Simulation summary

diamond cubic Si [Fd-3m], C on Si's site next to interstitial Cl, net spin 1 μB at charge 0 and 0 μB at charge -1, in a metastable form at charge 0 by r2SCAN (remark: it has rearranged away from the named sites; from an extrapolated curve; such barriers missed their lab check, and real ones can be far lower) => classical capture barrier from the configuration-coordinate curves (hole capture at charge -1) 1.10 eV
α-cristobalite SiO2(101) with 2.4 OSiMe3 and 2.4 OH per nm², O atom (in a molecule with no bond to the surface; bonded to C; accepting an H bond from O) of intact adsorbed benzaldehyde, coverage 0.61 per nm² by HSE06 ΔSCF on r²SCAN+rVV10 geometries (remark: not checked against measurements; one of several forms of this termination; at best metastable, as a reacted form is lower) => core-level O 1s binding-energy shift (relative to O bonded to C in gaseous benzaldehyde) -0.34 eV
GaN(10-10), with one F on each top Ga and one H on each top N, reacted MoO2Cl2 (turned into Cl2FMoO2 (with F from the slab, on F and Ga)), at a coverage of 1.01/nm² by r²SCAN on r²SCAN+rVV10 geometries (remark: other products may be lower) => shift of the vacuum level by the adsorbate (relative to the adsorbate-free surface) 0.47 eV
monoclinic hafnium(IV) oxide, Zr(Hf)-Zr(Hf), charge -1, spin 1/2, about C1 symmetry, nucleus: O with 2 Hf at 2.11 to 2.25 Å and 2 Zr at 2.15 to 2.21 Å, 2.21 Å from the atom with the most spin by DD-PBE0 on HSE06 geometries => isotropic ¹⁷O hyperfine coupling a 0.69 MHz, axial ¹⁷O hyperfine coupling b (A∥ = a + 2b) -6.15 MHz, quadrupole coupling eQVzz/h of ¹⁷O 0.33 MHz, net spin on the atom (in its Voronoi cell) 0.075 electrons
amorphous Ga-Zn-O with Ga:Zn = 1:5, Zn atom (with a share of the trapped electrons; neighbours O at 1.98, 2.07 and 2.09 Å; nearest metal Zn at 2.54 Å; 1.74 Å from the defect) at an O vacancy (charge 0; the missing O was bonded to 4 Zn; nearest metals Zn at 1.3 Å, Zn at 1.7 Å, Zn at 1.8 Å, Zn at 2.9 Å and Zn at 3.5 Å) by HSE06 ΔSCF on r²SCAN geometries (remark: not checked against measurements; a learned potential made the glass) => core-level Zn 2p binding-energy shift (relative to its element's mean in the defect-free film) -0.17 eV
C₂H₂* → CHC* + H* step on Ni-terminated δ-Ni₂Si(100), indexed with b < a < c, at an Si precoverage of 19.1 nm⁻², supercell area of 1.05 nm² by RPBE//rev-vdW-DF2 (remark: the surface itself rearranges; only an estimate, as no saddle converged) => energy of the transition state less that on the clean surface, both relative to the gas -0.13 eV
Ge(111)–H (one H per surface Ge) after uptake of 2.4 O per nm², removal of one surface atom as Ge(g), 1.25 nm² supercell by RPBE//r²SCAN+rVV10 (remark: not checked against measurements; an upper bound) => removal energy (at the easiest site found, with any ligands taken from the surface) 4.70 eV
hydroxylated beta-Ga₂O₃ (010) surface with 5.8 terminal and 5.8 bridging OH groups per square nanometre, reaction O-InMe(dmp)* + H2O → O-In(OH)(dmp)* + CH4 (co-reactant's ligand exchange; following O-H* + InMe2(dmp) → O-InMe(dmp)* + CH4; the grafted In is bonded to two OH of the surface; dmp = 3-dimethylaminopropyl), 1.37 nm² supercell by transition-state theory on ωB97M-V//r²SCAN+rVV10 (remark: r2SCAN+rVV10 missed its lab check on barriers; a higher saddle may lie on the way; the barrier may be largely the molecule's release from another site) => log10 of the rate constant of crossing the barrier in s⁻¹ (from the adsorbed state, 300 °C) -0.5, log10 of the rate constant of crossing the barrier in s⁻¹ (from the adsorbed state, 400 °C) 1.4
the aqueous cleavage of the Ge-Si bond of GeH2(SiH3)-SiH3 (a cluster model of SiGe) by water, no further explicit waters, etchant at 1 mol/L, direct path with no adduct by DLPNO-CCSD(T)/CBS//B3LYP-D4 plus ωB97M-V/SMD solvation (remark: this method missed its lab check; ωB97M-V's barriers for Ge and SiGe are far above those from measured etch rates) => Gibbs energy barrier at 25 °C (largest rise from the reactants or any minimum reached first) 230.1 kJ/mol, log10 of the Eyring rate per bond in s⁻¹ (25 °C, in pure water) -27.5
extra Ir atom in organosilicate glass (SiCOH) with CH₂ as a quarter of its bridges, EF = (E_VBM + E_CBM)/2 by HSE06 on r²SCAN geometries (remark: not checked against measurements; the glass is a bond-switching model) => most stable charge state 0.00 e
monoclinic zirconium(IV) oxide, C(O)-Ge(Zr), ground-state structure at each charge state q by HSE06 (remark: not checked against measurements) => change in formation energy at a hydrostatic volume change of -1.5% (charge +4, Fermi level at the valence band top) 106 meV, change in formation energy at a hydrostatic volume change of +1.5% (charge +4, Fermi level at the valence band top) -198 meV, change in formation energy at -2% biaxial strain in the (001) plane (charge +4, Fermi level at the valence band top) -130 meV, change in formation energy at +2% biaxial strain in the (001) plane (charge +4, Fermi level at the valence band top) -224 meV, change in formation energy at -1% strain under uniaxial stress along [100] (charge +4, Fermi level at the valence band top) -31 meV, change in formation energy at +1% strain under uniaxial stress along [100] (charge +4, Fermi level at the valence band top) 0 meV
cubic yttrium sesquioxide, point defect Ti(Y), charge +2, spin 1/2, on the Y site with 6 O at a mean 2.28 Å, about C1 symmetry, nucleus: O with 1 Ti at 1.90 Å and 3 Y at 2.40 to 2.54 Å, 2.83 Å from the atom with the most spin by r²SCAN on HSE06 geometries => quadrupole coupling eQVzz/h of ¹⁷O -1.56 MHz, net spin on the atom (in its Voronoi cell) 0.062 electrons